Computed values

Calculations on an N atom (bonded to H and 2 Si, and to Al of the surface) of intact adsorbed SiMe3(NHSiMe3) on bare α-Al2O3(0001) (coverage 0.73 per nm²) with r²SCAN ΔSCF on r²SCAN+rVV10 geometries (remark: its lab check passed, but had no case like this) yield a N 1s core ionization energy (relative to the vacuum level of the surface with no adsorbate, calibrated using one experimental peak) of 404.38 eV.

With DFT-LDA, we obtain for Sc/W co-substituted Pca2₁ Hf0.5Zr0.5O2 (Sc on 6.25% of cation sites, W on 3.12% of cation sites) (mechanically free, single Zr15Hf14Sc2WO64 SQS, monodomain, long axis as 1, polarization as 3, sign of P taken from the fluorite reference) (remark: not checked against measurements) an elastic modulus C11 of 399 GPa, an elastic modulus C22 of 397 GPa, an elastic modulus C33 of 380 GPa, an elastic modulus C23 of 133 GPa, an elastic modulus C13 of 125 GPa and an elastic modulus C12 of 161 GPa.

Calculations on the reaction O-ZrCl3* + H2O → O-ZrCl2(OH)* + HCl (co-reactant's ligand exchange; following O-H* + ZrCl4 → O-ZrCl3* + HCl; the grafted Zr is bonded to one O and one OH of the surface) on α-cristobalite SiO2(101) with 4.9 single Si-OH groups per nm² (1.63 nm² supercell) with r²SCAN+rVV10 yield a q_Bader of the reacting Zr atom at the TS of 2.58 e, a q_Bader of the reacting Cl atom at the TS of -0.35 e, a q_Bader of the reacting O atom at the TS of -1.27 e and a q_Bader of the reacting H atom at the TS of 0.36 e.

With r²SCAN+rVV10, we obtain for a freestanding Ga2O3 membrane with (100) faces and 6 cation layers, taken from the β polymorph (C2/m) (hkl for a 12.2 × 3.0 × 5.8 Å cell, 2×1 in-plane cell, +1 H2O per face per 35 Å²) (remark: not checked against measurements; sensitive to the arrangement of H; the k-mesh can miss a band edge) an IP (average of both sides) of 6.55 eV, a mean electron affinity of the two faces of 3.59 eV and a theoretical energy band gap (counting any surface states) of 3.0 eV.

With GGA-PBEsol, we obtain for randomly distributed Ti vacancies in titanium monosilicide in Pnma (c = 12.0/100 per lattice site, or 24% relative to Ti sites only) a crystallographic density Dx of 3.81 g/cm^3 and a (V − V_perfect)/V_perfect at equal number of lattice sites (uncertainty ≥ 0.5 pp) of -3.3 %.

With rev-vdW-DF2, we obtain for Mn substituting for one Ir atom in the first layer of the Ir(100) surface (remark: this method missed its lab check on pure metals; the real surface reconstructs, unlike this one) a substitutional formation energy referenced to a free Mn atom and solid Ir of -4.54 eV and a ΔE_seg (this site minus the equivalent site at 3.8 Å depth) of -0.17 eV.

With r²SCAN+rVV10//rev-vdW-DF2, we obtain for the reaction CH3C(O)O* + O* → CH2C(O)O* + OH* on the Mo(321) surface (remark: the same calculation in rev-vdW-DF2 missed its lab check) an activation energy relative to the separately adsorbed reactants of 1.23 eV.

Calculations on an Ir_{Hf} center in hafnium oxide in Pca21 (chemical potentials referenced to the elemental phases) with r²SCAN with HSE06 band edges (remark: not checked against measurements) yield a defect formation energy E^f for a mid-gap Fermi level of 10.05 eV and an energetically most favorable charge state, Fermi level halfway between VBM and CBM of -1 e.

With B2GP-PLYP-D3(BJ)//ωB97X-D3(BJ), we obtain for the gas-phase dissociative electron attachment e⁻ + Ag(dmae) → Ag + dmae⁻ (dmae: 2-dimethylaminoethoxo) (remark: not checked against measurements) a reaction threshold energy from thermochemistry at 0 K of 0.47 eV.

With r²SCAN+rVV10, we obtain for the reaction SiH2CH3* → SiH* + CH4(g) (elimination from an adsorbed fragment; the group's CH3 leaves with one of its own H atoms) at the two atoms of one dimer (Si-SiH2CH3 and Si-H) on otherwise hydrogen-terminated Si(001) 2x1 surface (2.36 nm² supercell) (remark: not checked against measurements) an energy barrier of 2.74 eV and an activation energy of the reverse reaction starting from the adsorbed products of 1.05 eV.

Calculations on the gas-phase dissociative electron attachment e⁻ + Si(CH2SiMe3)(OMe)3 → Si(OMe)3 + CH2SiMe3⁻ with ωB97M-V//ωB97X-D3(BJ) (remark: not checked against measurements) yield a reaction threshold energy from thermochemistry at 0 K of 3.45 eV.

With DD-RSH-CAM, we obtain for a W_{i} center in trigonal tellurium in P3121 (remark: an unsure finite-size correction; a lower state may be missing; spin-orbit coupling matters here, and is left out; less sure for a partly filled d or f shell; this method missed its lab check) a trap level Et − Ev (1+/0) of 0.24 eV and a trap depth Ec − Et (1+/0) of 0.20 eV.